Simulation summary

- cubic Al1 Hf1 Ir1 Sr1 [F-43m]: PET-MAD-S 1.6 (machine-learned potential) longitudinal sound speed in the polycrystalline material 3.755 km s⁻¹, isotropic aggregate VS 1.505 km s⁻¹, Debye temperature from elastic constants 190.1 K
- tetragonal Cu3 Sb1 Te4 [I-42m]: AM05 DOS near EF (about ±0.2 eV) 0.407 states/eV per atom